Simulation summary

DFT-r2SCAN gives Zn2Ge2P3Sb in C2 a mean atomic volume of 21.8 Å^3/atom.

TASK gives the MgNbRuAl (110) surface in F-43m (film thickness 8.8 Å) a work function Φ of 3.82 eV.

DFT-HSE06 predicts that CoPt4 in I4/mmm has a DOS within ~0.4 eV of EF of 0.615 states/eV per atom, an electron spin polarization in an energy window around EF of -17.35 % and a maximum site-projected spin moment of 2.395 Bohr magnetons.

optB88-vdW predicts that a neutral vacant S site (site 1 of 2) in Y6BiAs2S3 in P-1 (36-site supercell, all Δμ = 0 relative to the elemental phases) (remark: doubtful: it includes the strain energy of another functional's geometry) has a defect formation enthalpy ΔHf of 4.85 eV.

DFT-HSE06 gives a neutral vacant Al site in ordered Zr2Ga0.5Al0.5 in P4/mcc (24-site supercell, all Δμ = 0 relative to the elemental phases) (remark: doubtful: it includes the strain energy of another functional's geometry) a defect formation enthalpy ΔHf of 2.38 eV.

v2-sregTM predicts that a free-standing 2D crystal of Ta2TiPt2Se10 in Cm (2 ML) has a DOS within ~0.2 eV of EF of 0.296 states/eV per atom.

DFT-HSE06 gives neutral antisite Te on the Ge sublattice in LaAgGeTe3 in P2_1/m (24-atom simulation cell) a computed maximum gap around the Fermi energy of 0.685 eV and a computed HOMO-LUMO gap of 0.685 eV.

DFT-r2SCAN gives a neutral vacant Ti site (next to 3 C, 1 N and 2 O) in Ti8C4NO3 in R-3m (32-atom simulation cell) an avg. 1NN radial relaxation around the defect (+ outward, − inward) of 0.085 angstrom and a max. displacement of host atoms of 0.110 angstrom.

MACE-MPA-0 (machine-learned potential) predicts that a neutral vacant Pd site in Ca3Pd2Ag7 in C2/m (36-site supercell, all Δμ = 0 relative to the elemental phases) has a defect formation enthalpy ΔHf of 0.92 eV.

DFT-HSE06 predicts that a slab model of the (11-20) surface of LiBr (about 8 Å thick, with iodine in place of the outermost bromine) has an IP of 7.64 eV.

DFT-PBEsol gives the FeCo5Ga4 (110) surface in P4/mmm (film thickness 4.0 Å) a DOS within ~0.2 eV of EF of 1.369 states/eV per atom, an electron spin polarization in an energy window around EF of -60.62 % and a maximum site-projected spin moment of 2.729 Bohr magnetons.

DFT-r2SCAN predicts that Ag incorporated on the Hg sublattice (site 2 of 4) in BeHg2Te3 in P3m1 (with 6.25% silver) (remark: doubtful: the moment doesn't fit the electron count, so bands are partly filled on this k-mesh) has a M_tot per cell of 0.555 Bohr magnetons and a maximum site-projected spin moment of 0.059 Bohr magnetons.

mBEEF predicts that the SrAgVTe3 (100) surface in P2_1/m (film thickness 7.6 Å) (remark: doubtful: it includes the strain energy of another functional's geometry) has a surface energy of 0.38 J/m2.

HSE12s predicts that the (100) surface of Ti2VO6 in Pnnm (9.3 Å film) has a net magnetization of 0.11 μB/atom.

DFT-HSE06 gives the ordered Ta0.2Nb0.8Mo (110) surface in P4/mmm (film thickness 9.0 Å) a computed Eg of 0.00 eV.

DFT-r2SCAN gives the (110) surface of PbClBr in Pnma (5.9 Å film) an electron affinity of 3.04 eV.

DFT-HSE06 gives In incorporated on the Zn sublattice in a sheet of SnZnSSe (1/9 substitution) (remark: doubtful: the k-mesh, or the interpolation on it, may be too coarse) an electron affinity of 4.11 eV.

DFT-PBEsol gives Sc incorporated on the Yb sublattice in YbHg2 in P6/mmm (1/12 substitution) (remark: doubtful: the average over energy may be far from the value at the Fermi level itself, and can even change the other way) a DOS within ~0.4 eV of EF of 3.619 states/eV per atom.

DFT (LDA) gives Sn incorporated on the Ge sublattice (site 3 of 12) in ordered Ge0.75Si0.25 in Pm (1/24 substitution) a computed HOMO-LUMO gap of 0.064 eV.

rVV10 predicts that L1₂-ordered Pd3Ag (remark: doubtful) has an average Fermi velocity of 3.041 10⁵ m/s.

HSE12 gives the KCd2Zn2As3 (11-20) surface in R-3m (film thickness 8.4 Å) an IP of 4.52 eV.

r2SCAN+SOC gives BaLaZn4 in P6/mmm a DOS within ~0.4 eV of EF of 0.721 states/eV per atom.

HISS predicts that the Hg4ZnSe2Te3 (11-20) surface in R3m (film thickness 8.9 Å) has a computed Eg of 1.68 eV.

HSE06@PBE predicts that a (010)-oriented surface of scotlandite (PbSO3) (film thickness 10.6 Å) has a computed Eg of 4.15 eV.

B3LYP predicts that MgCu2SiS3Se in Cm has a computed maximum gap around the Fermi energy of 2.837 eV and a computed HOMO-LUMO gap of 2.837 eV.

DFT-r2SCAN predicts that ZnCu2Al2Te6 in P1 has an average nearest-neighbor distance around Cu (CN = 4) of 2.560 angstrom.

DFT-r2SCAN gives Rh incorporated on the Ga sublattice in β-GaN (1/16 substitution) a cell parameter a of 4.515 angstrom, a mean distance between the dopant and its 4 nearest neighbours of 2.059 angstrom and a relative change in mean atomic volume of 1.133 %.

r2SCAN+rVV10 predicts that a neutral vacant Si site (next to 3 Ni and 6 Ta) in TaNiSi in P-62m (27-atom simulation cell) has a DOS within ~0.4 eV of EF of 0.648 states/eV per atom.

rMS-RPBEl gives the BaMnRuP2 (100) surface in I-4m2 (film thickness 7.8 Å) (remark: doubtful: it includes the strain energy of another functional's geometry) a surface energy of 1.15 J/m2.

DFT-r2SCAN gives the Ba2CaS3 (010) surface in Immm (film thickness 12.3 Å) an IP of 4.46 eV.

DFT-r2SCAN predicts that a neutral F interstitial in MnIn2SnO6 in R-3 (30-atom cell, from the pure elements) (remark: not the ground state; doubtful: the cells may differ in a second way, such as a distortion that only some of them made, so their differences needn't come from the stated change) has a defect formation enthalpy ΔHf of -3.17 eV.

DFT-PBEsol gives Ga substituting for Fe in Ba2FeWO6 in Fm-3m (1 in 4) a DOS within ~0.4 eV of EF of 0.200 states/eV per atom, an electron spin polarization in an energy window around EF of -97.17 %, a M_tot per cell of 11 Bohr magnetons and a maximum site-projected spin moment of 3.565 Bohr magnetons.